Computed values

Within DFT (r2SCAN), a neutral Pt-site vacancy in PtS (P4_2/m, No. 84) (2e (0, 0, 0.25), Pt-rich environment) is found to have a defect formation enthalpy ΔHf of 2.28 eV. A neutral O-site vacancy in GeTa2O6 (Cc, No. 9) (4a site (0.06, 0.08, 0.3), O-rich conditions) was studied in DFT (r2SCAN), where its defect formation enthalpy ΔHf equals 5.45 eV. Within DFT (r2SCAN), a neutral Ag vacancy in chalcopyrite AgAlS2 (I-42d) (Ag-rich) is found to have a defect formation enthalpy ΔHf of 1.33 eV. A neutral In-site vacancy in In6IrO12 (R-3, No. 148) (In-rich growth conditions) was studied in DFT (r2SCAN), where its defect formation enthalpy ΔHf equals 7.97 eV. Within r2SCAN+rVV10, a neutral Ba-site vacancy in BaP2 (P2_1/c, No. 14) (2a site (0, 0, 0), Ba-rich conditions) is found to have a defect formation enthalpy ΔHf of 4.20 eV. Within DFT (r2SCAN), a neutral Ba-site vacancy in Ba4La2RuSbO12 (C2/m, No. 12) (4i site at (0.37, 0, 0.12), Ba-rich conditions) is found to have a defect formation enthalpy ΔHf of 7.80 eV. A neutral O-site vacancy in Y4TiSi2O9F6 (Cmcm, No. 63) (16h site at (0.09, 0.13, 0.56), O-rich conditions) was studied in DFT (r2SCAN), where its defect formation enthalpy ΔHf equals 6.26 eV. A neutral Te vacancy in BiSb3Te6 (R-3m) (site 18h at 0.16 0.84 0.12, Te-rich) was studied in r2SCAN+rVV10, where its defect formation enthalpy ΔHf equals 1.61 eV. Within r2SCAN+U+rVV10, a neutral O-site vacancy in TiOCl (Pmmn, No. 59) (O-rich growth conditions) is found to have a defect formation enthalpy ΔHf of 6.50 eV. A neutral P vacancy in Cu3GeO2(PO4)2 (P21/m) (site 2e at 0.5 0.25 0.13, P-rich) was studied in DFT (r2SCAN), where its defect formation enthalpy ΔHf equals 11.53 eV. Within DFT (r2SCAN), a neutral Cr-site vacancy in Cr2C (Pnnm, No. 58) (Cr-rich growth conditions) is found to have a defect formation enthalpy ΔHf of 2.27 eV. Within r2SCAN+rVV10, a neutral W-site vacancy in Ta2W2O11 (R-3m, No. 166) (W-rich growth conditions) is found to have a defect formation enthalpy ΔHf of 12.60 eV. Within DFT (r2SCAN), a neutral Sr-site vacancy in Sr2InTaO6 (C2/m, No. 12) (Sr-rich growth conditions) is found to have a defect formation enthalpy ΔHf of 9.79 eV. A neutral C-site vacancy in TmRh3C (Pm-3m, No. 221) (C-rich growth conditions) was studied in DFT (r2SCAN), where its defect formation enthalpy ΔHf equals -1.05 eV. A neutral O vacancy in alpha-quartz GeO2 (P3121) (O-rich) was studied in DFT (r2SCAN), where its defect formation enthalpy ΔHf equals 3.34 eV. Within DFT (r2SCAN), a neutral Cu-site vacancy in Cu2P7 (C2/m, No. 12) (4i site at (0.38, 0, 0.21), Cu-rich conditions) is found to have a defect formation enthalpy ΔHf of 1.14 eV.